amorphous Si$_{23.6}$B$_{7.4}$Al$_{4.2}$O$_{64.7}$ / DFT (r2SCAN) (remark: a learned potential made the glass) / static dielectric constant: 4.086
amorphous Si$_{0.853}$C$_{0.147}$:H (25 at.% H, 2.160 g/cm3) / DFT (r2SCAN) (remark: a learned potential made the glass) / static dielectric constant: 13.203
amorphous antimony-selenium-sulfur (15 at.% Sb, 51 at.% Se and 34 at.% S) / r2SCAN+rVV10 (remark: a learned potential made the glass) / static dielectric constant: 14.3
amorphous Hf$_{19.8}$Al$_{7.6}$La$_{6.5}$Lu$_{2.2}$O$_{64}$ / DFT (r2SCAN) (remark: a learned potential made the glass) / static dielectric constant: 16.306
amorphous La$_{20.4}$Al$_{9.3}$Nb$_{7.4}$O$_{63}$ / DFT (r2SCAN) (remark: a learned potential made the glass) / static dielectric constant: 19.971
amorphous Si82Ca18 oxynitride with 62% N / DFT (r2SCAN) (remark: a learned potential made the glass) / static dielectric constant: 9.237
amorphous Sr-doped Al$_2$O$_3$ (21 cation % Sr) / DFT (r2SCAN) (remark: a learned potential made the glass) / static dielectric constant: 8.913
amorphous Sn$_{21.8}$In$_{8.5}$Ga$_{2.8}$Si$_{2.1}$O$_{64.8}$ / DFT (r2SCAN) (remark: a learned potential made the glass) / static dielectric constant: 12.712
amorphous Si$_{19.2}$B$_{17}$O$_{63.8}$ / DFT (r2SCAN) (remark: a learned potential made the glass) / static dielectric constant: 3.529
amorphous Si42S58 / DFT (r2SCAN) (remark: a learned potential made the glass) / static dielectric constant: 5.601
amorphous Al80La15Ca5 oxide / DFT (r2SCAN) (remark: a learned potential made the glass) / static dielectric constant: 11.693
amorphous Ge16Ga5Se79 / DFT (r2SCAN) (remark: a learned potential made the glass) / static dielectric constant: 10.048